Computed values

compound; space group; method; L* value; CIE a*; yellowness (b*); C*_ab
InSn4Se5; Immm, orthorhombic; r²SCAN+rVV10; 81; -1; -5; 5
ZrTi2AuC; P4/mmm, tetragonal; r2SCAN; 77; -1; 0.00; 1
Ir2ZrAl; I4/mmm, tetragonal; r2SCAN; 75; 3; -2; 3
LaNi6Si4; P-6m2, hexagonal; r2SCAN; 75; 1; 8; 8
Mg5Ag; Cm; r2SCAN; 95; 0.00; 0.00; 0.00
CoPd2Te6; P-31m, trigonal; r²SCAN+rVV10; 83; 1; 0.00; 1
orthorhombic Cu2GeSe3; Imm2; r2SCAN; 60; -3; -1; 4
CoRh4ZnGa2; P4/mmm, tetragonal; r2SCAN; 79; 1; 1; 1
La3Pt8Au; R3m, rhombohedral; r2SCAN; 77; -1; -2; 2
Ag2Au3; C2/m; r2SCAN; 92; -1; 37; 37
LaCoCuGe2; I-4m2, tetragonal; r2SCAN; 74; 1; 2; 2
HfNi9Ge2; P4/mmm; r2SCAN; 82; 1; 8; 8
La6SbSe2S3; C2/m, monoclinic; r²SCAN+rVV10; 51; -2; -9; 9
Ca2RhGe2; P4/mbm, tetragonal; r2SCAN; 76; 0.00; -2; 2
MoGaAl4; P6322; r2SCAN; 81; -2; 2; 2
Pd3AgTe; P21/m, monoclinic; r2SCAN; 79; 0.00; 7; 7
Sr2Ru2Ga2C; C2/m; r2SCAN; 72; 0.00; -1; 1
La2SeCl2; R-3m; r²SCAN+rVV10; 62; 3; 7; 8
LaPd4In6; P-6m2, hexagonal; r2SCAN; 82; 2; 7; 7
Ba2In2Sn5; P4/mmm; r2SCAN; 86; 3; 3; 4
Mg2CuSi2; C2/m, monoclinic; r2SCAN; 75; 1; -9; 9
CaNi; P63/mmc, hexagonal; r²SCAN+rVV10; 71; 2; -6; 6
MnGaGe; P4/nmm, tetragonal; r2SCAN; 77; 0.00; -2; 2
LaYAl; I4mm, tetragonal; r2SCAN; 81; 2; 7; 7